First-principles data

r2SCAN run on ZrWN₂ in P-6 (remark: doubtful) finished: ΔEf = -1.17 eV atom⁻¹
PBEsol run on Ta3WC3 in R3m finished: ΔEf = -0.43 eV atom⁻¹